First-principles data

LaIrPdGe₂ (No. 129) / r2SCAN / real dielectric function ε1(633 nm) -1.8 / imaginary permittivity ε″ at 633 nm 15
LaMg₂Ge₂ (No. 123) / r2SCAN / real dielectric function ε1(633 nm) 3.0 / imaginary permittivity ε″ at 633 nm 25
PrTi₂Al₂₀ (No. 227) / r2SCAN / real dielectric function ε1(633 nm) -18 / imaginary permittivity ε″ at 633 nm 27
Ca2ZnIn (Fm-3m) / r2SCAN / real dielectric function ε1(633 nm) -4.5 / imaginary permittivity ε″ at 633 nm 12
Sr₆Si₂ON (No. 225) / r2SCAN+rVV10 / real dielectric function ε1(633 nm) 8.4 / imaginary permittivity ε″ at 633 nm 1.8
CaMgNi (No. 62) / r2SCAN / real dielectric function ε1(633 nm) -9.6 / imaginary permittivity ε″ at 633 nm 18
Sr3Ni4Sn4 (Immm) / r2SCAN / real dielectric function ε1(633 nm) -2.2 / imaginary permittivity ε″ at 633 nm 11
Sc₃CuGa₃Ge₂ (No. 189) / r2SCAN / real dielectric function ε1(633 nm) 2.2 / imaginary permittivity ε″ at 633 nm 25
Sc₂ZrGa₆ (No. 191) / r2SCAN / real dielectric function ε1(633 nm) 5.4 / imaginary permittivity ε″ at 633 nm 20
NiAu₂Sn₄ (No. 166) / r2SCAN / real dielectric function ε1(633 nm) -7.7 / imaginary permittivity ε″ at 633 nm 28
Y2CrAuC (P4/mmm) / r2SCAN / real dielectric function ε1(633 nm) 1.2 / imaginary permittivity ε″ at 633 nm 15
PtCu₃Zn₄ (No. 51) / r2SCAN / real dielectric function ε1(633 nm) -16 / imaginary permittivity ε″ at 633 nm 8.3
La2YSe3 (P-3m1) / r2SCAN+rVV10 / real dielectric function ε1(633 nm) -2.5 / imaginary permittivity ε″ at 633 nm 2.7
LaIrIn (No. 62) / r2SCAN / real dielectric function ε1(633 nm) 4.0 / imaginary permittivity ε″ at 633 nm 19
TiCuZn₆ (No. 123) / r2SCAN / real dielectric function ε1(633 nm) -3.0 / imaginary permittivity ε″ at 633 nm 27
Ti₄PN₃ (No. 194) / r2SCAN / real dielectric function ε1(633 nm) -16 / imaginary permittivity ε″ at 633 nm 15
La₂PdPt (No. 38) / r2SCAN / real dielectric function ε1(633 nm) 0.29 / imaginary permittivity ε″ at 633 nm 17
Ni2MnGe (Cmcm) / r2SCAN / real dielectric function ε1(633 nm) 1.5 / imaginary permittivity ε″ at 633 nm 19
MgPd₄Sn₃ (No. 139) / r2SCAN / real dielectric function ε1(633 nm) -8.8 / imaginary permittivity ε″ at 633 nm 11
YZnGa₃ (No. 5) / r2SCAN / real dielectric function ε1(633 nm) -2.2 / imaginary permittivity ε″ at 633 nm 29
HfCoRuIn (No. 216) / r2SCAN / real dielectric function ε1(633 nm) 11 / imaginary permittivity ε″ at 633 nm 21
Nb₄BC₂ (No. 63) / r2SCAN / real dielectric function ε1(633 nm) -1.2 / imaginary permittivity ε″ at 633 nm 24
La₂YbH₈ (No. 71) / r2SCAN / real dielectric function ε1(633 nm) 5.5 / imaginary permittivity ε″ at 633 nm 2.2
Mg7PtGe2 (P3m1) / r2SCAN / real dielectric function ε1(633 nm) 13 / imaginary permittivity ε″ at 633 nm 13
Ta₄BP (No. 124) / r2SCAN / real dielectric function ε1(633 nm) 2.4 / imaginary permittivity ε″ at 633 nm 25
hexagonal MnNiGa (No. 194) / r2SCAN / real dielectric function ε1(633 nm) -0.87 / imaginary permittivity ε″ at 633 nm 18
ZrNb₂P (No. 63) / r2SCAN / real dielectric function ε1(633 nm) 3.5 / imaginary permittivity ε″ at 633 nm 23
Ni₈RhS₈ (No. 225) / r2SCAN / real dielectric function ε1(633 nm) -0.93 / imaginary permittivity ε″ at 633 nm 21
FePd₅Au₂ (No. 139) / r2SCAN / real dielectric function ε1(633 nm) -10 / imaginary permittivity ε″ at 633 nm 19
ZrTa₂AlC₂ (No. 194) / r2SCAN / real dielectric function ε1(633 nm) 2.9 / imaginary permittivity ε″ at 633 nm 20
YPtP (P-6m2) / r2SCAN / real dielectric function ε1(633 nm) 1.7 / imaginary permittivity ε″ at 633 nm 13
SrGaGe₂ (No. 164) / r2SCAN / real dielectric function ε1(633 nm) 14 / imaginary permittivity ε″ at 633 nm 19